* Nb5B6 (space group Cmmm): r2SCAN maximum first-shell bond length around niobium 2.579 angstrom
* LaIr2Zn2 (space group I4/mmm): BLYP D(E) averaged from about 0.2 eV below to about 0.2 eV above EF 0.423 states/eV per atom